DFT results

formula  space group  case  functional  remark  mean electron effective mass [m_e]
SnZr₃O₈  Pc, no. 7  -  r2SCAN  -  1.17
CaTl₈O₅  R3̄m, no. 166  carriers: both  HSE06 with spin-orbit coupling where it matters  -  0.57
PdSrO₃  Pnma, no. 62  carriers: electrons  HSE06 with spin-orbit coupling where it matters, over all directions  -  0.81
InAsSe₃  Pnma, no. 62  carriers: electrons  HSE06 with spin-orbit coupling where it matters, over all directions  -  0.31
Sr₂OI₂  Ibam, no. 72  -  r2SCAN, without spin-orbit coupling, over all directions  -  0.52
AlSiP  P3m1, no. 156  -  r2SCAN+rVV10, without spin-orbit coupling, over all directions  -  0.35
CdSrO₂  P3m1, no. 156  -  HSE06 with spin-orbit coupling where it matters, over all directions  -  0.34
Tl2PbTeCl2  I4/mmm  -  HSE06 with spin-orbit coupling where it matters  -  0.13
half-Heusler IrNbGe  -  -  HSE06 with spin-orbit coupling where it matters, over all directions  -  0.27
PbHf3O8  Immm  -  r2SCAN  -  0.45
CaGa2Si2As2  R-3m  -  r2SCAN+rVV10, without spin-orbit coupling, over all directions  -  0.30
AlMnSi  Fdd2, no. 43  -  HSE06 with spin-orbit coupling where it matters, over all directions  without spin-orbit coupling  0.46
SnICl  Pnma, no. 62  carriers: electrons  HSE06 with spin-orbit coupling where it matters, over all directions  -  0.85
GaAlGe2Si4Te2  R3m  -  HSE06 with spin-orbit coupling where it matters, over all directions  -  0.38
PtCdTe₂Cl₂  P3̄m1, no. 164  -  HSE06 with spin-orbit coupling where it matters  -  0.58
LiBeSb  P63mc  -  HSE06 with spin-orbit coupling where it matters  -  0.40